DFT results

At the HSE06 ΔSCF on r²SCAN geometries level, a P<sub>C</sub>-Ga<sub>Si</sub> pair in 4H-silicon carbide (4H polytype, charge 0, on the C site with 4 Si at 1.89 Å and the Si site with 4 C at 1.89 to 1.90 Å, atom: C with 3 Si at 1.84 to 1.85 Å and 1 Ga at 1.97 Å, 2.0 Å from the defect) (remark: such values missed their lab check) shows a core-level C 1s binding-energy shift (relative to the same site in the perfect crystal) of -0.51 eV and a core-level C 1s binding-energy shift (relative to the mean over C's sites in the perfect crystal) of -0.48 eV.
According to r²SCAN ΔSCF on r²SCAN+rVV10 geometries, a C atom (bonded to 3 H and C; one of 6 alike) of intact adsorbed SiH2(NHtBu)2 on bare Cu(111) (coverage 0.67 per nm²) (remark: not checked against measurements; the hole is probably overscreened in this small cell; a charge-transfer final state, so the main line may lie higher) has a core-level C 1s binding-energy shift (relative to C bonded to 3 H and C in gaseous SiH2(NHtBu)2, after adding the adsorbate-free surface's work function) of 0.11 eV and a final-state (screening) part of the C 1s shift (relative to C bonded to 3 H and C in gaseous SiH2(NHtBu)2, after adding the adsorbate-free surface's work function) of -1.13 eV.
According to HSE06 ΔSCF on r²SCAN+rVV10 geometries, a C atom (in CH3AlCl; bonded to 3 H and Al) of reacted AlMe2Cl (split into CH3AlBrCl (with Br from the slab, with no bond to the surface) and CH3 (on Si)) on Si(100)-(2×1), with one Br on each dimer atom (coverage 0.85 per nm²) (remark: not checked against measurements; other products may be lower) has a core-level C 1s binding-energy shift (relative to C bonded to 3 H and Al in gaseous AlMe2Cl) of -1.52 eV.
At the r²SCAN ΔSCF on r²SCAN+rVV10 geometries level, a C atom (bonded to O and Mo; one of 3 alike) of intact adsorbed Mo(CO)6 on pristine Pd(111) (coverage = 0.95/nm2) (remark: not checked against measurements; at best metastable, as a reacted form is lower) shows a core-level C 1s binding-energy shift (relative to C bonded to O and Mo in gaseous hexacarbonylmolybdenum, after adding the adsorbate-free surface's work function) of -2.35 eV, an initial-state part of the C 1s shift (relative to C bonded to O and Mo in gaseous hexacarbonylmolybdenum, after adding the adsorbate-free surface's work function) of 0.19 eV and a final-state (screening) part of the C 1s shift (relative to C bonded to O and Mo in gaseous hexacarbonylmolybdenum, after adding the adsorbate-free surface's work function) of -2.54 eV.
According to r²SCAN ΔSCF on r²SCAN+rVV10 geometries, a C atom (bonded to 2 H, C and S) of intact adsorbed EtSH on bare β-Si3N4(10-10) (coverage 0.76 per nm²) (remark: not checked against measurements; less sure, as electrons probably drifted into a level that the hole pulls down) has a core-level C 1s binding-energy shift (relative to C bonded to 2 H, C and S in gaseous EtSH) of 0.62 eV and a final-state (screening) part of the C 1s shift (relative to C bonded to 2 H, C and S in gaseous EtSH) of -1.31 eV.
At the PBEsol ΔSCF on r²SCAN+rVV10 geometries level, a C atom (bonded to 3 H and C; 5.2 Å above the adsorbate-free surface's top heavy atom; one of 3 alike) of intact adsorbed Hf(NEtMe)4 on amorphous Al<sub>2</sub>O<sub>3</sub> with 7.2 OH groups/nm² (coverage = 0.45/nm2) (remark: not checked against measurements; one small patch, and a learned potential made the glass; the surface is metastable, as it has a lower form; at best metastable, as a reacted form is lower) shows a core-level C 1s binding-energy shift (relative to C bonded to 3 H and C in gaseous Hf(NEtMe)4) of 0.01 eV.
At the HSE06 ΔSCF on r²SCAN+rVV10 geometries level, a C atom (in C2H6N; bonded to 3 H and N; one of 2 alike) of reacted Ta(NMe2)5 (split into C8H24N4Ta (on O) and C2H6N (on Si)) on dried amorphous SiO2, with strained, exposed Si and 1.4 free OH per nm² (coverage 0.69 per nm²) (remark: not checked against measurements; one small patch, and a learned potential made the glass; the surface is metastable, as it has a lower form; other products may be lower) shows a core-level C 1s binding-energy shift (relative to C bonded to 3 H and N in gaseous Ta(NMe2)5) of 0.92 eV.
According to PBEsol ΔSCF on HSE06 geometries, a C atom (bonded to 1 H at 1.10 Å and 3 Si at 1.86 to 1.87 Å; bonded to the added H; 1.0 Å into the 4H-SiC from the interface at the Si face (0001) of 4H-SiC) at a Si vacancy with added 3 H (charge 0; spin moment 1 μB; 3.1 Å into the 4H-SiC from the interface at the Si face (0001) of 4H-SiC) in a stack of SiO<sub>2</sub>/4H-SiC structure with polar interfaces (remark: atoms' shifts narrowly missed their lab check; one small model of the interface; the mean of any spin-split line) has a core-level C 1s binding-energy shift (relative to the mean line inside the 4H-SiC without the defect) of 0.31 eV.
At the r²SCAN ΔSCF on r²SCAN+rVV10 geometries level, a C atom (in C5H9O2; bonded to 3 H and C; one of 3 alike) of reacted tBuCOOH (split into C5H9O2 (on Hf) and H (on O)) on OH-terminated m-HfO<sub>2</sub>(-111) (terminal OH: 2.3 nm⁻², bridging OH: 2.3 nm⁻²) (coverage = 0.76/nm2) (remark: not checked against measurements; other products may be lower) shows a core-level C 1s binding-energy shift (relative to C bonded to 3 H and C in gaseous tBuCOOH, a mean over 3 such atoms) of -0.59 eV, an initial-state part of the C 1s shift (relative to C bonded to 3 H and C in gaseous tBuCOOH, a mean over 3 such atoms) of 0.39 eV and a final-state (screening) part of the C 1s shift (relative to C bonded to 3 H and C in gaseous tBuCOOH, a mean over 3 such atoms) of -0.98 eV.
According to HSE06 ΔSCF on r²SCAN+rVV10 geometries, a C atom (in C6H4N3; bonded to N and 2 C; one of 2 alike) of reacted benzotriazole (split into C6H4N3 (on Zr) and H (on O)) on hydroxylated (-111) face of monoclinic-phase ZrO<sub>2</sub> bearing 4.5 bridging OH groups per square nanometer (coverage = 0.75/nm2) (remark: not checked against measurements; other products may be lower) has a core-level C 1s binding-energy shift (relative to C bonded to N and 2 C in gaseous benzotriazole, a mean over 2 such atoms) of -1.26 eV.
According to r²SCAN ΔSCF on r²SCAN+rVV10 geometries, a C atom (bonded to H and 2 C; one of 2 alike) of intact adsorbed aniline on pristine Ru(0001) (coverage = 0.99/nm2) (remark: not checked against measurements) has a core-level C 1s binding-energy shift (relative to C bonded to H and 2 C in gaseous aniline, C-C 1.39 Å, the higher in binding energy of 2 such, after adding the adsorbate-free surface's work function) of -0.37 eV, an initial-state part of the C 1s shift (relative to C bonded to H and 2 C in gaseous aniline, C-C 1.39 Å, the higher in binding energy of 2 such, after adding the adsorbate-free surface's work function) of 2.72 eV and a final-state (screening) part of the C 1s shift (relative to C bonded to H and 2 C in gaseous aniline, C-C 1.39 Å, the higher in binding energy of 2 such, after adding the adsorbate-free surface's work function) of -3.09 eV.
According to HSE06 ΔSCF on r²SCAN+rVV10 geometries, a C atom (in C5H16NSi2; bonded to 3 H and Si; one of 5 alike) of reacted SiMe3(NHSiMe3) (split into C5H16NSi2 (on Al and N) and CH3 (on Al)) on clean AlN(10-10) (coverage = 0.59/nm2) (remark: not checked against measurements; other products may be lower) has a core-level C 1s binding-energy shift (relative to C bonded to 3 H and Si in gaseous SiMe3(NHSiMe3)) of -0.46 eV.
According to r²SCAN ΔSCF on r²SCAN+rVV10 geometries, a C atom (in C5H4; bonded to H and 2 C, and to Mo of the surface; one of 2 alike) of the adsorbed product of the step C5H5* → C5H4* + H* (earlier: Cp is adsorbed alone) on pristine Mo(110) (coverage = 0.89/nm2) (remark: not checked against measurements; the product may have lower forms) has a core-level C 1s binding-energy shift (relative to C bonded to H and 2 C in gaseous CpH, C-C 1.35 to 1.46 Å, after adding the adsorbate-free surface's work function) of -1.04 eV, an initial-state part of the C 1s shift (relative to C bonded to H and 2 C in gaseous CpH, C-C 1.35 to 1.46 Å, after adding the adsorbate-free surface's work function) of 2.02 eV and a final-state (screening) part of the C 1s shift (relative to C bonded to H and 2 C in gaseous CpH, C-C 1.35 to 1.46 Å, after adding the adsorbate-free surface's work function) of -3.06 eV.
According to r²SCAN ΔSCF on r²SCAN+rVV10 geometries, a C atom (in C9H24HfN3; bonded to 3 H and N; 1.7 Å above the adsorbate-free surface's top heavy atom; one of 2 alike) of the adsorbed product of the step O-H* + Hf(NEtMe)4 → O-Hf(NEtMe)3* + HNEtMe on hydroxylated wurtzite ZnO(10-10) bearing terminal OH, bridging OH and H<sub>2</sub>O at 3.0, 3.0 and 3.0 per nm² respectively (coverage = 0.75/nm2) (remark: not checked against measurements; the product may have lower forms) has a core-level C 1s binding-energy shift (relative to C bonded to 3 H and N in gaseous Hf(NEtMe)4, a mean over 4 such atoms) of -1.24 eV, an initial-state part of the C 1s shift (relative to C bonded to 3 H and N in gaseous Hf(NEtMe)4, a mean over 4 such atoms) of -0.29 eV and a final-state (screening) part of the C 1s shift (relative to C bonded to 3 H and N in gaseous Hf(NEtMe)4, a mean over 4 such atoms) of -0.95 eV.
At the PBEsol ΔSCF on r²SCAN+rVV10 geometries level, a C atom (bonded to 3 H and N; one of 6 alike) of intact adsorbed HfCp(NMe2)3 on bare Ta(110) (coverage 0.81 per nm²) (remark: not checked against measurements; partly dissociated, with a bond stretched by over 18%) shows a core-level C 1s binding-energy shift (relative to C bonded to 3 H and N in gaseous HfCp(NMe2)3, after adding the adsorbate-free surface's work function) of -0.20 eV.
According to r²SCAN ΔSCF on r²SCAN+rVV10 geometries, a C atom (in C4H13N2OTi; bonded to 3 H and N; one of 4 alike) of the adsorbed product of the step O-Ti(NMe2)3* + H2O → O-Ti(NMe2)2(OH)* + HNMe2 (earlier: Ti(NMe2)4 binds at O-H and loses NMe2 as HNMe2) on hydroxylated anatase TiO<sub>2</sub>(001) surface (4.7 terminal OH/nm²) (coverage = 0.78/nm2) (remark: not checked against measurements; the real surface's full reconstruction is left out; the product may have lower forms) has a core-level C 1s binding-energy shift (relative to C bonded to 3 H and N in gaseous Ti(NMe2)4, a mean over 8 such atoms) of -0.02 eV, an initial-state part of the C 1s shift (relative to C bonded to 3 H and N in gaseous Ti(NMe2)4, a mean over 8 such atoms) of 0.77 eV and a final-state (screening) part of the C 1s shift (relative to C bonded to 3 H and N in gaseous Ti(NMe2)4, a mean over 8 such atoms) of -0.79 eV.
At the HSE06 ΔSCF on r²SCAN+rVV10 geometries level, a C atom (in C2H5O; bonded to 3 H and C) of reacted EtOH (split into C2H5O (on C) and H (on C)) on bare diamond(100), with symmetric dimers (2×1) (coverage = 0.99/nm2) (remark: not checked against measurements; other products may be lower) shows a core-level C 1s binding-energy shift (relative to C bonded to 3 H and C in gaseous EtOH) of -0.38 eV.
According to PBEsol ΔSCF on r²SCAN+rVV10 geometries, a C atom (in C5H5; bonded to H and 2 C; one of 4 alike) of the adsorbed product of the step CoCp2 → Co(C5H5)* + C5H5* on pristine Al(111) (coverage = 0.91/nm2) (remark: not checked against measurements; the product may have lower forms) has a core-level C 1s binding-energy shift (relative to C bonded to 4 H in gaseous CH4, after adding the adsorbate-free surface's work function) of -2.52 eV.
According to RPBE ΔSCF on r²SCAN+rVV10 geometries, a C atom (bonded to H, 2 C and Pt; one of 3 alike) of intact adsorbed Pt(MeCp)Me3 on Si-terminated bare CoSi<sub>2</sub>(111) surface (outermost trilayer Si-Co-Si) (coverage = 0.91/nm2) (remark: not checked against measurements) has a core-level C 1s binding-energy shift (relative to C bonded to H, 2 C and Pt in gaseous Pt(MeCp)Me3, a mean over 3 such atoms, after adding the adsorbate-free surface's work function) of -0.35 eV.
According to r²SCAN ΔSCF on r²SCAN+rVV10 geometries, a C atom (bonded to H, O and 2 C) of intact adsorbed iPrOH on bare GaAs(110) (coverage 0.74 per nm²) (remark: not checked against measurements) has a core-level C 1s binding-energy shift (relative to C bonded to H, O and 2 C in gaseous iPrOH) of -0.26 eV, an initial-state part of the C 1s shift (relative to C bonded to H, O and 2 C in gaseous iPrOH) of 1.43 eV and a final-state (screening) part of the C 1s shift (relative to C bonded to H, O and 2 C in gaseous iPrOH) of -1.69 eV.
At the r²SCAN ΔSCF on r²SCAN+rVV10 geometries level, a C atom (in C6H18HfN3; bonded to 3 H and N; C-N 1.45 Å) of the adsorbed product of the step Hf(NMe2)4 → Hf(NMe2)3* + NMe2* on pristine Ir(111) (coverage = 0.98/nm2) (remark: not checked against measurements; the product may have lower forms; the hole is probably overscreened in this small cell) shows a core-level C 1s binding-energy shift (relative to C bonded to 3 H and N in gaseous Hf(NMe2)4, a mean over 8 such atoms, after adding the adsorbate-free surface's work function) of 0.28 eV and a final-state (screening) part of the C 1s shift (relative to C bonded to 3 H and N in gaseous Hf(NMe2)4, a mean over 8 such atoms, after adding the adsorbate-free surface's work function) of -1.61 eV.
At the RPBE ΔSCF on r²SCAN+rVV10 geometries level, a C atom (in C3H9Si; bonded to 3 H and Si, and to Ti of the surface) of reacted SiMe3F (split into C3H9Si (on Si and Ti) and F (on Ti)) on bare C54-phase TiSi<sub>2</sub>(001) (coverage = 0.64/nm2) (remark: not checked against measurements; the thin slab distorts; the surface is metastable, as it has a lower form; other products may be lower) shows a core-level C 1s binding-energy shift (relative to C bonded to 3 H and Si in gaseous SiMe3F, after adding the adsorbate-free surface's work function) of -1.88 eV.
At the PBEsol ΔSCF on r²SCAN+rVV10 geometries level, a C atom (in C12H29N3Ta; bonded to 2 H, N and C; 4.0 Å above the adsorbate-free surface's top heavy atom) of the adsorbed product of the step O-H* + Ta(NtBu)(NEt2)3 → O-Ta(NtBu)(NEt2)2* + HNEt2 on hydroxylated h-La<sub>2</sub>O<sub>3</sub>(0001) with 10.0 OH nm⁻² (coverage = 0.83/nm2) (remark: not checked against measurements; one of several forms of this termination; the surface is metastable, as it has a lower form; the product may have lower forms; a little less sure, as it converged slowly) shows a core-level C 1s binding-energy shift (relative to C bonded to 2 H, N and C in gaseous Ta(NtBu)(NEt2)3, a mean over 6 such atoms) of -1.74 eV.
According to r²SCAN ΔSCF on r²SCAN+rVV10 geometries, a C atom (in C4H10AlO; bonded to 3 H and C, and to Cu of the surface) of reacted AlMe2(OiPr) (split into C4H10AlO (on Cu and O) and CH3 (on O)) on clean Cu<sub>2</sub>O(111) (coverage = 0.81/nm2) (remark: not checked against measurements; another termination may be more stable; the surface is metastable, as it has a lower form; includes a rearrangement of the slab; other products may be lower) has a core-level C 1s binding-energy shift (relative to C bonded to 3 H and C in gaseous AlMe2(OiPr)) of 0.04 eV, an initial-state part of the C 1s shift (relative to C bonded to 3 H and C in gaseous AlMe2(OiPr)) of 2.23 eV and a final-state (screening) part of the C 1s shift (relative to C bonded to 3 H and C in gaseous AlMe2(OiPr)) of -2.19 eV.